First-principles data

formula	system	functional	remark	initial-state contribution to the O 1s binding energy shift from the average over O atoms in the defect-free film [eV]	initial-state O 1s core-level shift (CLS) from the same atom's binding energy in the pristine structure [eV]
amorphous InGaZnO4 with a low mass density of 5.24 g cm⁻³	O atom (bonded to 1 In, 1 Ga and 1 Zn; to 2 In, 1 Ga and 1 Zn without the defect; 3.16 Å from the defect) at interstitial H (charge -1; as H on metal; nearest metals Ga at 1.6 Å, In at 2.0 Å, Ga at 2.9 Å, Ga at 3.1 Å and Ga at 3.1 Å)	r²SCAN	not checked against measurements; a learned potential made the glass; usually not the lowest form at this charge; without the cell's charged background, about 0.2 eV higher per unit of positive charge; with the core hole its sign may differ	0.15	-0.27